First-principles data

According to r2SCAN, the La-In-Ga-Sn compound LaInGaSn in Pmmm, orthorhombic has a stiffness coefficient c11 of 105 GPa, a stiffness coefficient c12 of 36.8 GPa, a stiffness coefficient c13 of 40.9 GPa, a stiffness coefficient c22 of 90.7 GPa, a stiffness coefficient c23 of 43.8 GPa and a stiffness coefficient c33 of 93.2 GPa.
At the r2SCAN level, the Y-Pd-Zn compound Y2Pd9Zn in P4/mmm, tetragonal shows a stiffness coefficient c11 of 177 GPa, a stiffness coefficient c12 of 124 GPa, a stiffness coefficient c13 of 130 GPa, a stiffness coefficient c33 of 180 GPa, a stiffness coefficient c44 of 72.7 GPa and a stiffness coefficient c66 of 60.9 GPa.